First-principles data

With PET-MAD-S 1.6+D3(BJ) (machine-learned potential), we obtain for SnHf2O6 (P-3m1) (at 2.5 GPa) a lowest optical phonon at the zone centre (negative if imaginary) of 87.44 cm⁻¹.

With PET-OMat-S (machine-learned potential), we obtain for Ga4As3 (R-3m) an energy of formation of -0.01 eV per atom.